Relaxed structures from a DFT study of the aqueous cleavage of the Si-N bond of SiF3-N(SiH3)2 (a cluster model of silicon nitride) by water; 4 further explicit waters

They can include metastable forms and fragments. Learned potentials proposed many of the starting structures.

The reactants' complex (3 F, 16 H, 1 N, 5 O and 3 Si atoms, singlet), relaxed in B3LYP-D4 in a continuum of water:
28
pbc="F F F"
F 0.083 1.053 1.229
Si 1.124 1.625 0.172
F 2.287 2.209 1.103
F 0.459 2.895 -0.513
N 1.759 0.513 -0.912
Si 2.872 -0.739 -0.336
Si 1.405 0.475 -2.645
O -1.426 0.601 -1.193
O -3.185 1.206 0.799
O -2.492 -0.454 2.866
O -0.898 -2.005 -0.558
O -0.339 -1.982 2.1
H 2.642 -0.917 1.116
H 2.568 -1.985 -1.077
H 4.278 -0.346 -0.584
H 0.494 -0.641 -2.978
H 0.832 1.768 -3.065
H 2.699 0.239 -3.331
H -1.893 0.722 -2.033
H -2.079 0.863 -0.493
H -2.926 0.639 1.57
H -3.076 2.118 1.108
H -2.251 0.033 3.669
H -1.688 -0.986 2.635
H -1.065 -1.072 -0.847
H -0.204 -2.335 -1.148
H -0.469 -2.001 1.117
H 0.489 -1.496 2.231

The products' complex (3 F, 16 H, 1 N, 5 O and 3 Si atoms, singlet), relaxed in B3LYP-D4 in a continuum of water:
28
pbc="F F F"
F -0.193 -1.272 0.983
Si -1.289 -0.556 2.08
F -2.406 0.14 3.162
F -1.761 -2.051 2.556
N -0.619 0.205 -1.587
Si -1.448 1.267 -2.807
Si -0.301 -1.536 -2.032
O 0.001 0.155 2.869
O 2.318 0.912 1.655
O 2.549 -1.873 1.163
O -2.05 0.145 0.764
O 1.721 1.49 -0.936
H -0.494 1.451 -3.917
H -2.662 0.545 -3.235
H -1.762 2.532 -2.116
H -1.417 -2.331 -1.495
H 1.017 -1.91 -1.495
H -0.3 -1.559 -3.512
H 0.303 0.67 -1.32
H -0.249 0.704 3.627
H 2.752 -0.936 1.356
H 2.783 1.567 2.197
H 1.577 -1.856 1.086
H 2.46 1.15 -1.463
H -2.797 0.726 0.966
H 1.483 0.697 2.141
H -1.184 0.216 -0.693
H 1.969 1.308 0.007

An intermediate (3 F, 16 H, 1 N, 5 O and 3 Si atoms, singlet), relaxed in B3LYP-D4 in a continuum of water:
28
pbc="F F F"
F -0.433 2.298 -1.062
Si -0.55 0.746 -0.354
F 0.713 0.25 -1.304
F -0.552 -0.824 0.365
N -2.174 0.525 -0.94
Si -3.006 -0.981 -0.629
Si -2.932 1.815 -1.845
O 3.415 0.466 -0.688
O -0.154 1.367 1.153
O 1.562 0.173 2.874
O 3.056 -1.146 1.292
O 1.33 -2.768 0.296
H -2.323 -2.153 -1.231
H -3.218 -1.238 0.816
H -4.348 -0.89 -1.258
H -4.307 1.373 -2.189
H -2.239 2.112 -3.123
H -3.06 3.069 -1.064
H 3.994 0.124 -1.388
H 2.516 0.47 -1.073
H -0.031 2.328 1.163
H 0.561 -2.157 0.28
H 2.023 0.879 3.353
H 0.912 0.632 2.279
H 2.493 -0.595 1.966
H 3.266 -0.521 0.51
H 1.072 -3.497 0.881
H 2.417 -1.858 0.918

An intermediate (3 F, 16 H, 1 N, 5 O and 3 Si atoms, singlet), relaxed in B3LYP-D4 in a continuum of water:
28
pbc="F F F"
F -1.467 1.282 -2.164
Si -0.074 0.913 -1.321
F -0.22 2.244 -0.395
F 0.828 1.068 -2.675
N 1.639 0.564 -0.369
Si 2.97 1.709 -0.801
Si 2.157 -1.17 -0.445
O -0.595 -0.544 -0.779
O -3.84 -0.799 1.226
O -1.139 -0.822 1.936
O 1.015 0.881 2.411
O -3.02 -1.463 -1.3
H 3.863 1.8 0.374
H 2.393 3.027 -1.124
H 3.69 1.134 -1.954
H 1.907 -1.681 -1.805
H 1.461 -1.934 0.604
H 3.616 -1.173 -0.178
H -0.883 -0.826 0.985
H -1.503 -0.857 -1.07
H -4.338 -1.481 1.702
H -2.934 -0.822 1.613
H -0.892 -1.7 2.268
H 0.202 0.325 2.388
H 0.704 1.776 2.615
H 1.414 0.743 0.641
H -3.518 -0.953 -1.958
H -3.436 -1.242 -0.428

An intermediate (3 F, 16 H, 1 N, 5 O and 3 Si atoms, singlet), relaxed in B3LYP-D4 in a continuum of water:
28
pbc="F F F"
F -1.834 -0.328 -3.029
Si -1.018 -0.166 -1.619
F 0.131 -1.288 -2.162
F -2.06 1.094 -1.17
N -1.432 -1.122 -0.231
Si -2.585 -0.493 0.927
Si -0.683 -2.687 -0.011
O 0.759 1.799 2.096
O 2.426 -0.277 1.25
O 2.704 0.412 -1.376
O 0.258 1.002 -1.599
O 0.203 3.082 -0.198
H -3.925 -0.26 0.338
H -2.741 -1.508 1.999
H -2.116 0.757 1.573
H 0.78 -2.589 0.228
H -1.282 -3.308 1.196
H -0.921 -3.605 -1.15
H 1.314 1.031 1.828
H -0.058 1.409 2.444
H 2.007 -1.154 1.279
H 3.215 -0.358 1.809
H 2.727 0.111 -0.433
H 3.002 -0.347 -1.902
H 0.163 1.898 -1.063
H 1.254 0.709 -1.586
H 0.374 2.678 0.698
H -0.666 3.509 -0.134
